Simulation summary

TiWMoAl9 (Fmm2) | GAM | density of states within about 0.4 eV of the Fermi energy 0.383 states/eV per atom
Nb3Ru5B2 (P4/mbm), neutral Nb vacancy (8-fold site), 40-atom cell | HISS | density of states within about 0.4 eV of the Fermi energy 0.254 states/eV per atom
monoclinic GaZnMg (C2/m, no. 12), neutral argon interstitial, simulation box of 24 atoms | DFT (r2SCAN) | density of states within about 0.4 eV of the Fermi energy 0.290 states/eV per atom
Hf3Rh2PdGaAl2 (Cm), Mn substituting for Rh, 1 in 6 | r²SCAN+rVV10 | density of states within about 0.4 eV of the Fermi energy 0.464 states/eV per atom
tetragonal CoBaSi (P4/nmm, no. 129) | DFT-PBEsol | density of states within about 0.4 eV of the Fermi energy 0.725 states/eV per atom | near-EF spin polarization -1.90 % | highest spin magnetic moment among all atomic sites 0.022 μ_B
Y4Bi3 (I-43d), neutral Bi interstitial, 28-atom cell | hybrid DFT (HSE06) | density of states within about 0.4 eV of the Fermi energy 0.678 states/eV per atom
rock-salt hafnium monoboride (Fm-3m, no. 225) | hybrid DFT (HSE06) | density of states within about 0.4 eV of the Fermi energy 0.454 states/eV per atom
monoclinic Zr2HfScN (P2/m, no. 10) | HISS | density of states within about 0.4 eV of the Fermi energy 0.658 states/eV per atom